DFT results

## SrBa₂TeS₂ [Cm, monoclinic]
PBEsol+D3(BJ) results
remark: doubtful: it includes the strain energy of another functional's geometry
energy relative to the composition-weighted average of Ba₂SrS₃ and Ba₂SrTe₃ in their P3̄m1 forms: 50.31 meV/atom